Calculated properties

| crystal | method | result |
|---|---|---|
| double perovskite Ca₂InO₆Ta | HSE | formation enthalpy -2.78 eV per atom |
| ilmenite AgO₃Sb | an optimally tuned hybrid (PBE-based, with a spin-orbit correction) | calculated lowest direct band gap minus fundamental band gap from the optimally tuned hybrid 0.02 eV |